Calculated properties

Ti4V2Ge5 (Ibam)
functional: HSE
calculated band gap: 0.00 eV

tetragonal intermetallic MoW (P4/nmm)
functional: r²SCAN
calculated band gap: 0.00 eV

monoclinic Cs₂KMg₂Te₄Tl (Cm), +3% shear strain between [100] and [010]
functional: GGA-PBEsol
calculated band gap: 1.67 eV

trigonal Mg₂SSe (P3m1)
functional: r2SCANh
calculated band gap: 4.09 eV

trigonal Li₂TiBr₆ (lithium titanium bromide) (P3̄1m), on the lattice of Li2HfBr6
functional: HSE06+D3(BJ)
calculated band gap: 2.62 eV

trigonal LaLiCdAs₂ (lanthanum lithium cadmium arsenide) (P3m1), -0.75% biaxial strain in the (0001) plane
functional: DSH
calculated band gap: 1.09 eV

rhombohedral K₂InScI₆ (potassium indium scandium iodide) (R3)
functional: rSCAN
calculated band gap: 2.18 eV

orthorhombic intermetallic V₁₅Co (Cmmm)
functional: r2SCAN-L
calculated band gap: 0.00 eV

Sc2Ga4AlInO12 (C2), -2% uniaxial strain along [100]
functional: GLLB-SC
calculated band gap: 5.23 eV

monoclinic C₁₀H₂₄P₂O₄ (C2/m), +2% uniaxial strain along [001], other dimensions held
functional: RS-DDH
calculated band gap: 6.88 eV

monoclinic intermetallic CuPdTi₂ (Pm)
functional: vdW-DF-cx
calculated band gap: 0.00 eV

MgHg3Se4 (R3m)
functional: HSE
calculated band gap: 0.38 eV

orthorhombic K₂BaIrO₅ (potassium barium iridium oxide) (Immm), -0.5% biaxial strain in the (001) plane
functional: r²SCAN
calculated band gap: 0.00 eV

tetragonal AlCo₂Ir₂Ti₂Zn (P4̄m2)
functional: GGA-PBEsol
calculated band gap: 0.00 eV

orthorhombic InGa₄Sb₅ (indium gallium antimonide) (Imm2)
functional: revM06
calculated band gap: 1.71 eV

Mg3ZnSeS2Te (Pmm2), Pmm2 order with 29% unlike pairs
functional: HSE
calculated band gap: 2.44 eV